First-principles data

formula; symmetry; case; theory; remark; result
rhombohedral Ga₅P₃As₂; R3m; +1.2% isotropic strain within the (0001) plane; PBE; -; conduction-band effective mass 0.06 m₀
hexagonal NbPBr; P6̄m2; -; PBE+D3(BJ); doubtful; density of states within about 0.2 eV of the Fermi energy 0.397 states/eV per atom
orthorhombic Mn₂PbNb₂O₉; Cmc2₁; -; PBE+U; -; net magnetic moment μ 0.6 μB per atom
tetragonal KCuH₃; I4/mcm; uniaxially strained by -2.4% along [110]; HSE06; doubtful: the step to a band edge, which was taken from another method's bands, may not hold here; computed E_gap 0.0 eV